DFT results

Compound, Space group, Case, Method, Remark, Result, measured
Ba₂Cl₅, "Ibam, orthorhombic", -, r2SCAN, -, density of states within about 0.4 eV of the Fermi level 0.225 states/eV per atom, -
ZrTiTe₆, "Pm, monoclinic", -, r2SCAN, -, density of states within about 0.4 eV of the Fermi level 0.281 states/eV per atom, -
HgPt₃Al₈, "Pm3̄m, cubic", -, LDA, doubtful, density of states within about 0.4 eV of the Fermi level 0.399 states/eV per atom, -
VZr₂Se₆, "P3̄1m, trigonal", -, r2SCAN, -, density of states within about 0.4 eV of the Fermi level 0.386 states/eV per atom; spin polarisation near the Fermi level 69.72 %; largest spin moment on one atom 1.480 μB, -
ZrCu₃NiGa, "R3m, rhombohedral", -, r2SCAN+rVV10, -, density of states within about 0.4 eV of the Fermi level 0.344 states/eV per atom, -
Mo₂IrAl₉, "P312, trigonal", -, HSE06, -, density of states within about 0.4 eV of the Fermi level 0.238 states/eV per atom, -
beta-NiMn, -, -, r2SCAN+rVV10, -, density of states within about 0.4 eV of the Fermi level 0.496 states/eV per atom; spin polarisation near the Fermi level -38.19 %; largest spin moment on one atom 3.837 μB, -
TiTaNb₂Ge₂, "P4mm, tetragonal", -, PBEsol, -, density of states within about 0.4 eV of the Fermi level 0.525 states/eV per atom, -
TaRuN₂, "P321, trigonal", -, PBEsol, -, density of states within about 0.4 eV of the Fermi level 0.552 states/eV per atom, -
CuAu-I-type MnPd, -, +3% uniaxial deformation along [001], rSCAN, -, density of states within about 0.4 eV of the Fermi level 0.351 states/eV per atom; largest spin moment on one atom 4.115 μB, "unstrained MnPd (CuAuI type, P4/mmm): ordered moment = 4.4 μB (for Mn, 298 K, neutron diffraction)"
Ti3Au2In, P4/mmm, -, HSE06, -, density of states within about 0.4 eV of the Fermi level 0.524 states/eV per atom; spin polarisation near the Fermi level 9.27 %; largest spin moment on one atom 0.918 μB, -
Sn₇Si₉, "R3m, rhombohedral", constrained to the Ge₇Si₉ lattice, PBEsol, -, density of states within about 0.4 eV of the Fermi level 0.179 states/eV per atom, -